Simulation summary

TaNbV2O10 [Pm], -2.4% (100) biaxial strain by r2SCAN meta-GGA -> strain energy Es 16.58 meV/atom, mean in-plane stress (negative in compression) -8.252 GPa
CoNiSi4 [P4/nmm], +1.8% [001]/[100] shear strain by PET-OMat-S (machine-learned potential) -> strain energy Es 0.800 meV/atom, τ_shear 1.145 GPa
Al2PAs [P3m1], -1% uniaxial strain along [0001] by PET-MAD-S 1.6 (machine-learned potential) -> strain energy Es 0.968 meV/atom, σ_uniaxial (tensile > 0) -1.471 GPa
AlBNP [P3m1], -3% biaxial (0001) strain at constant perpendicular cell length by PET-OMat-S (machine-learned potential) -> strain energy Es 28.66 meV/atom, mean in-plane stress (negative in compression) -14.01 GPa
half-Heusler TiCoSb [F-43m], -3% biaxial strain in the (111) plane by DFT (PBEsol) -> strain energy Es 26.71 meV/atom, mean in-plane stress (negative in compression) -8.766 GPa
YCoGa5 [P4/mmm], +4.5% biaxial (001) strain at constant perpendicular cell length by PET-OMAD-S (machine-learned potential) -> strain energy Es 39.91 meV/atom, mean in-plane stress (negative in compression) 7.561 GPa
SrPbTi2O6 [Imm2], -1.5% uniaxial deformation along [001] by PBE+U (remark: doubtful: it includes the strain energy of another functional's geometry) -> strain energy Es -2.291 meV/atom
GeSiN2O [Cc], +1.5% (001) biaxial strain by DFT (PBEsol) -> strain energy Es 4.403 meV/atom, mean in-plane stress (negative in compression) 3.779 GPa